{"compound": "BiSb2GaSe6", "system": "neutral vacant antimony site (5-fold site) in a sheet, supercell of 20 atoms", "method": "GAM", "remark": "doubtful", "electron affinity [eV]": 5.07}
{"compound": "(1 0 0)-oriented K2NaNbSe4 surface", "space_group": "I-42m", "system": "film thickness 12.0 Å", "method": "TASK", "electron affinity [eV]": 3.43}
{"compound": "Mo2S2SeTe", "system": "arsenic incorporated on the sulfur sublattice (site 2 of 2) in a sheet, 12.5% As substitution", "method": "HISS", "remark": "doubtful", "electron affinity [eV]": 4.91}
{"compound": "(1 1 0)-oriented Mg2STe surface", "space_group": "I-42d", "system": "film thickness 10.7 Å", "method": "HISS", "electron affinity [eV]": 2.89}